First-principles data

| formula | symmetry | theory | Tc (anisotropic Eliashberg, r2SCAN) [K] |
|---|---|---|---|
| La2PbSe | P4/mmm | anisotropic Eliashberg theory in r²SCAN | 0.0 |
| KZr5N6 | P-3m1 | anisotropic Eliashberg theory in r²SCAN | 13.9 |
| TaNb6Al | I4/mmm | anisotropic Eliashberg theory in r²SCAN | 10.3 |
| Li2Sc2MgTi2B12 | R3m | anisotropic Eliashberg theory in r²SCAN | 46.0 |